According to r2SCAN on r2SCAN+rVV10 geometries, a C atom (bonded to 2 O and C, and to C of the surface) of intact adsorbed acetic acid on unterminated 4H-SiC(112̄0) surface (at a coverage of 0.93/nm²) (remark: at best metastable, as a reacted form is lower) has a ground-state Bader charge of C of 1.08 e, a q_Bader(C) with the core hole (hole charge included) of 0.00 e and an adsorbate Bader electron gain in the core-hole state (overstates charge transfer) of 0.67.
At the PBE0-D3(BJ)//ωB97X-D3(BJ) level, Ru(cymene)(tmm) + CH₃ → Ru(cyclo[C(CH(CH₃)₂)CHCHC(CH₂)CHCH])(tmm) + CH₄ in the gas phase (cymene: p-cymene, tmm: trimethylenemethane) (remark: the same calculation in ωB97M-V missed its lab check on activation energies) shows an enthalpic barrier at 298 K from infinitely separated reactants along the doublet reaction path of 31.7 kJ/mol.
According to LAK ΔSCF on r2SCAN geometries, an In atom (with a share of the trapped electrons; neighbours O at 2.14, 2.24, 2.25 and 2.29 Å; nearest metal Ga at 2.77 Å; 2.11 Å from the defect) at an O vacancy holding one H (charge -1; as H on metal; the missing O was bonded to 1 In, 1 Ga and 2 Zn; nearest metals Ga at 1.7 Å, Zn at 1.9 Å, In at 2.1 Å, Zn at 2.2 Å and Zn at 3.4 Å) in amorphous InGaZnO4 (cooled at 270 K/ps) (remark: not checked against measurements; a learned potential made the glass; metals trap two of the electrons, and in HSE06 such forms are almost never as stable as charge +1; without the cell's charged background, about 0.2 eV higher per unit of positive charge) has an In 3d binding energy relative to the average for indium in the defect-free film of -0.04 eV.
At the r2SCAN on r2SCAN+rVV10 geometries level, a surface Al atom (bonded to 5 O, and to O of the adsorbate; 0.1 Å below the adsorbate-free surface's top heavy atom; one of 2 alike) beside intact adsorbed acetic acid on clean α-Al₂O₃(11̄02) slab (at a coverage of 0.82/nm²) (remark: at best metastable, as a reacted form is lower) shows a ground-state Bader charge of Al of 2.52 e, a q_Bader(Al) with the core hole (hole charge included) of 2.96 e and a max–min spread in initial-state Al 2p3/2 chemical shifts among like atoms of 0.29 eV.
At the r2SCAN+rVV10 with PBEsol's Born charges and ε∞ level, perovskite PbTiO3 with 6 Zr for Ti in 8 formula units (one quasi-random cell, stress-free, space group Cc, pseudocubic axes a ≤ b ≤ c, single domain at 0 K and fixed strain) (remark: this method missed its lab check; the cell is polar, so this may be a frozen ferroelectric's response) shows a static relative permittivity εr (lowest principal value) of 45.2, a median eigenvalue of the static permittivity tensor εs of 109 and a highest principal value of the static permittivity tensor of 132.
At the TASK on r2SCAN geometries level, InGaZnO4 (R3m) with Sb on 11.1% of the Zn sites (1.4×10²¹ cm⁻³) (crystal with Ga and Zn in separate layers, periodic array of neutral dopants, at the undoped r2SCAN lattice, site symmetry m, no spin-orbit coupling) (remark: not checked against measurements; another form is close in energy, and other methods may prefer it; one dopant per cell can't show mixed charge states) shows a number of conduction electrons per impurity atom of 1.
According to hybrid DFT (HSE06), Au on B's site in BN (space group F-43m) has a PL band width W(300 K) for electron capture by the 0 state of 0.55 eV.
At the PBEsol on r2SCAN geometries level, La on Al's site in NiAl (space group Pm-3m) (rich limits set by the pure elements or spontaneous vacancies, ignoring other compounds) (remark: not checked against measurements) shows a solution energy of La under Ni-rich conditions, relative to bulk La of 2.37 eV and a solution energy of La under Al-rich conditions, relative to bulk La of 3.48 eV.
At the DFT (r2SCAN) level, an O atom (bonded to 2 In and 1 Ga; 3.47 Å from the defect) at an O vacancy (charge 0; the missing O was bonded to 3 In; nearest metals In at 1.9 Å, In at 1.9 Å, In at 2.5 Å, In at 3.0 Å and Ga at 3.4 Å) in amorphous mixed oxide of indium, gallium and zinc in the atomic proportions 3:2:1 (remark: not checked against measurements; a learned potential made the glass; with the core hole its sign may differ) shows an initial-state contribution to the O 1s binding energy shift from the average over O atoms in the defect-free film of -0.33 eV and an O 1s binding energy shift in the initial-state approximation, relative to the same atom without the defect of -0.16 eV.
At the HSE06 on r2SCAN geometries level, a Ga atom (bonded to 6 O; to 5 O without the defect; 2.45 Å from the defect) at an O vacancy holding two H (charge +2; as one H on metal and a hydroxyl; the missing O was bonded to 2 In and 1 Ga; nearest metals Ga at 1.7 Å, In at 2.3 Å, In at 2.9 Å, In at 3.3 Å and Zn at 3.4 Å) in amorphous In-Ga-Zn oxide (In:Ga:Zn = 3:1:1) (remark: such values missed their lab check; a learned potential made the glass; includes a lasting rearrangement of the glass) shows a ⁷¹Ga NMR quadrupolar coupling parameter C_Q of -23.4 MHz.
At the RPBE level, nitrogen on a lattice site paired with carbon on a lattice site (N_Ge–C_Ge) in Ge (exp. lattice, q = 0, C3v) (remark: the cell may be too small) shows a mean C–Ge distance over 3 neighbors of the defect C atom in a 64-site cell with one k-point of 1.967 Å and a mean N–Ge distance over 3 neighbors of the defect N atom in a 64-site cell with one k-point of 1.961 Å.
According to harmonic transition-state theory on optB88-vdW//rev-vdW-DF2, the surface reaction NH₃(ads) → NH₂(ads) + H(ads) on Cp-covered Ir(111) (1.9 Cp nm⁻²) (periodic surface cell of 1.61 square nanometres) (remark: the same calculation in rev-vdW-DF2 missed its lab check on clean surfaces' barriers; the layer has a lower arrangement that the search missed; any barrier to entering the layer is left out) has a log10 γ (reaction probability per gas-phase collision with the surface, no blocking by the layer, 300 °C) of -3.9.
According to hybrid DFT (HSE06), germanium replacing silicon paired with gallium replacing silicon (Ge_Si–Ga_Si) in α-quartz SiO₂ (space group P3₂21) (charge 0, spin 1/2, about C1 symmetry, nucleus: Si with 4 O at 1.59 to 1.62 Å, 3.52 Å from the atom with the most spin) (remark: HSE06, which gave the structure, may spread the hole too far; the isotropic part lacks core polarization) has a ²⁹Si A-tensor principal component of least magnitude of 0.22 MHz, a ²⁹Si A-tensor principal component of second-largest magnitude of 1.11 MHz and a ²⁹Si A-tensor eigenvalue of greatest magnitude of 1.17 MHz.
According to HSE06 on r2SCAN geometries, an O atom (bonded to 3 Ga at 1.84 to 1.86 Å) (the higher in coupling of 2 such) in amorphous gallium zinc oxide with an atomic Ga:Zn ratio of 5:1 (defect-free quenched configuration #6) (remark: such values missed their lab check; a learned potential made the glass) has a C_Q(¹⁷O) of 6.33 MHz.
According to r2SCAN+rVV10, a surface Zn atom (bonded to 2 O and 2 F, and to Cl of the adsorbate; 2.6 Å below the adsorbate-free surface's top heavy atom) beside reacted TiCl4 (split into Cl3Ti (on F, O and Zn) and Cl (on Zn)) on fluorinated wurtzite ZnO(101̄0) with 11.9 F per nm² (at a coverage of 0.75/nm²) (remark: the surface is metastable, as it has a lower form; other products may be lower) has a shortest Zn–O bond length of 1.99 Å, a longest Zn–O bond of 2.01 Å, a shortest Zn–F bond length of 2.01 Å, a longest Zn–F bond of 2.03 Å and a distance from surface Zn to the bonded Cl atom of the adsorbate of 2.39 Å.
According to HISS, H_i defect in amorphous In-Sn oxide, cation ratio In:Sn = 9:1 (sample average, EF set to the CBM, μ = ½E(H₂)) (remark: a learned potential made the glass; the activation energy is too high, to judge by measurements on In-Ga-Zn oxides) has a combined formation (lowest) and long-range migration energy, E_f + Eb, in the +1 charge state of 0.02 eV.
At the LAK on r2SCAN geometries level, an O atom (bonded to 2 Ga and 1 Zn; 2.98 Å from the defect) (the higher in coupling of 2 such) at an O vacancy holding one H (charge +1; as H on metal; the missing O was bonded to 2 Ga and 1 Zn; nearest metals Ga at 1.9 Å, Ga at 1.9 Å, Zn at 2.3 Å, Zn at 3.6 Å and Zn at 3.7 Å) in amorphous mixed oxide of indium, gallium and zinc in the atomic proportions 1:4:1 (remark: such values missed their lab check; a learned potential made the glass) shows a C_Q(¹⁷O) of 5.76 MHz.
According to transition-state theory on HSE06-D3(BJ)//r2SCAN+rVV10, the reaction Al(CH3)3(g) + H* → Al(CH3)2* + CH4(g) (exchange with a surface group; the molecule's C atom bonds to the surface group's H atom, and the rest of the molecule stays on the surface) at a surface In atom on InN(0001) surface with hydrogen adatoms (θ(H) = 3/4, in-plane cell area 1.30 nm²) (remark: not checked against measurements; a carrier lies partly on the slab's underside; the barrier may be largely the molecule's release from another site) has a log10 of the reaction rate per free site in s⁻¹ from the gas at 1 Torr and 400 °C of -0.4, a log10 of the reaction rate per free site in s⁻¹ from the gas at 1 Torr and 550 °C of -0.3, a log10 of the reaction rate per free site in s⁻¹ from the gas at 1 Torr and 700 °C of -0.3, a log k (base 10, s⁻¹) referenced to the adsorbed state, T = 400 °C of 3.2, a log k (base 10, s⁻¹) referenced to the adsorbed state, T = 550 °C of 4.9 and a log k (base 10, s⁻¹) referenced to the adsorbed state, T = 700 °C of 6.0.
At the DD-PBE0 on HSE06 geometries level, nitrogen on a lattice site paired with beryllium on a lattice site (N_C–Be_C) in C (space group Fd3̄m) (+1 charge state, spin-1, near-C_3v symmetry) (remark: such values missed their lab check; not corrected for spin contamination) shows an axial ZFS DSS from the spin-spin interaction alone of 1984 MHz and a spin-spin ZFS parameter abs(ESS) of 0.00 MHz.
According to r2SCAN molecular dynamics, one impact of a neutral 50 eV Ar atom on bare Si0.5Ge0.5(100), with buckled dimers (p(2×2)) (incident along the normal, aimed at a point 0.1 Å from the highest atom, which is Ge, on a line that passes 0.09 Å from Ge at the top and 1.84 Å from Ge 1.7 Å below the top, slab at 0 K, depths below the host's highest atom, negative above it) (remark: one trajectory, not a mean) has a potential energy change at 33.7 fs of 2.77 eV, a potential energy change at 47.3 fs of 6.63 eV, a potential energy change at 89 fs of 12.39 eV and a potential energy change at 466.4 fs of 12.93 eV.
According to ωB97X-D3(BJ), gaseous VHEt3⁻ (triplet, anion of: triethylhydridovanadium) has a net atomic charge of vanadium in the Hirshfeld scheme of 0.24 e, a Hirshfeld charge q of the H atom bonded only to the central V of -0.24 e, a stockholder (Hirshfeld) charge on each ethyl ligand of -0.34 e, a net Hirshfeld spin population at the V site of 1.93, a Hirshfeld Nα − Nβ for the terminal H on the central V of 0.00 and a Hirshfeld spin population on each ethyl ligand of 0.02.
At the r2SCAN+rVV10 level, an unsupported 6-cation-layer (100) slab cleaved from ferroelectric o-HfO₂ (Pca21) (polarization axis c, 1×2 in-plane supercell, no surface passivation, 1 Hf replaced by Ba plus 1 O vacancy per 51 Å², substitution in the cation layer nearest the surface) (remark: this method missed its lab check; the doped film is only metastable) shows an E_seg for Ba from the film centre, negative if favourable of -3.111 eV per Ba.
At the DFT (r2SCAN) level, an N vacancy near the interface of SiO2 on Si3N4 (model 2) (layer: amorphous Si₃N₄, distance from interface 2: 2.2 Å, bonded atoms: 3 Si) (remark: one site in one model; the same calculation in HSE06 missed its lab check) shows an effective U for charge state 0 of -0.29 eV and an effective U for charge state -1 of 1.73 eV.
At the r2SCAN+rVV10 level, atomic N adsorbed on Pt(111), with a quarter layer of O in fcc hollows (2×2) (surface coverage 0.94 /nm²) (remark: the program warned about an electronic state; a lower site may have been missed; at best metastable, as a reacted form is lower in r2SCAN+rVV10; a bond of the surface opens) shows a net atoms-in-molecules (Bader) charge on the adsorbate of 0.01 e, a ΔΦ_ads of 0.01 eV and an unsigned net spin moment of the adsorbate by Hirshfeld population analysis of 0.00 μB.